compound, space group, case, theory, remark, result
BaMnB2O5, P21/c, at 300 K, r²SCAN+U, -, frequency below which heat is carried in 100 nm grains (50%) 52 cm-1; frequency below which heat is carried in 100 nm grains (90%) 153 cm-1
SrIrP, "P213, no. 198", p-type transport, HSE06 with spin–orbit coupling, -, Seebeck coefficient at 900 K (doping 1e+18 per cm³) 11 μV/K; Seebeck coefficient at 900 K (doping 1e+19 per cm³) 11 μV/K; Seebeck coefficient at 900 K (doping 1e+20 per cm³) 12 μV/K; Seebeck coefficient at 900 K (doping 1e+21 per cm³) 14 μV/K
MnSnF6, R-3, -, r²SCAN+U, -, rms displacement along one axis at 0 K (Mn) 0.046 Å; rms displacement along one axis at 0 K (Sn) 0.036 Å; rms displacement along one axis at 0 K (F) 0.069 Å
RhTe6Br3, "R-3c, no. 167", -, r²SCAN+rVV10, -, vibrational free energy (50 K) 19 meV/atom; vibrational free energy (100 K) 12 meV/atom; vibrational free energy (200 K) -17 meV/atom; vibrational free energy (298 K) -57 meV/atom; vibrational free energy (600 K) -226 meV/atom; vibrational free energy (1000 K) -509 meV/atom
Ca3Cu2O4Br2, "I4/mmm, no. 139", -, r²SCAN+rVV10, -, "rms displacement at 298 K (Ca, c) 0.099 Å; rms displacement at 298 K (Ca, perpendicular to c) 0.084 Å; rms displacement at 298 K (Cu, c) 0.101 Å; rms displacement at 298 K (Cu, perpendicular to c) 0.060 Å; rms displacement at 298 K (O, c) 0.115 Å; rms displacement at 298 K (O, perpendicular to c) 0.078 Å"
NiAs-type cobalt monoantimonide, -, -, r2SCAN meta-GGA, -, vibrational free energy (50 K) 30 meV/atom; vibrational free energy (100 K) 26 meV/atom; vibrational free energy (200 K) 8 meV/atom; vibrational free energy (298 K) -22 meV/atom; vibrational free energy (600 K) -155 meV/atom; vibrational free energy (1000 K) -392 meV/atom
Y2ScN3, Immm, -, r2SCAN meta-GGA, has imaginary modes; without LO-TO splitting, highest zone-center phonon 538 cm-1
Ba2InMoO6, "I4/mmm, no. 139", -, r²SCAN+U, -, "rms displacement at 298 K (Ba, c) 0.082 Å; rms displacement at 298 K (Ba, perpendicular to c) 0.079 Å; rms displacement at 298 K (In, c) 0.058 Å; rms displacement at 298 K (In, perpendicular to c) 0.056 Å; rms displacement at 298 K (Mo, c) 0.053 Å; rms displacement at 298 K (Mo, perpendicular to c) 0.054 Å"
LaNi2As2, "P4/nmm, no. 129", -, r2SCAN meta-GGA, -, resistivity rise at 300 K 0.34 % per K; resistivity at 77 K 11 μΩ cm; resistivity of 8nm wire along best of three axes at 300 K 73 μΩ cm; current weighted mean free path at 300 K 6.7 nm; Drude lifetime at 300 K 7.6 fs; electronic thermal conductivity by Wiedemann Franz at 300 K 15 W/(m K)
BaAu2SnS4, "C2221, no. 20", -, HSE06 with spin–orbit coupling, -, undoped carriers of each sign (900 K) 6e+15 per cm³
SnIrS, P21/c, -, r²SCAN with spin–orbit coupling, "The undoped crystal's own electrons and holes change the coefficient by 10 μV/K or more up to 10¹⁹ per cm³ at 600 K and up to 10¹⁹ at 900 K, and the second set's often at heavier doping and lower temperature too. Those values hang on the gap, and on giving electrons and holes the same relaxation time. r2SCAN usually makes a gap too narrow. HSE06 gives these bands a gap of 0.70 eV", "undoped Seebeck coefficient (best conducting, 300 K) 490 μV/K; undoped Seebeck coefficient (best conducting, 600 K) 262 μV/K; undoped Seebeck coefficient (best conducting, 900 K) 191 μV/K; undoped Seebeck coefficient (second, 300 K) -180 μV/K; undoped Seebeck coefficient (second, 600 K) -99 μV/K; undoped Seebeck coefficient (second, 900 K) -79 μV/K"
NaCoF3, Pnma, -, r²SCAN+U and HSE06, -, highest polar longitudinal frequency 524 cm-1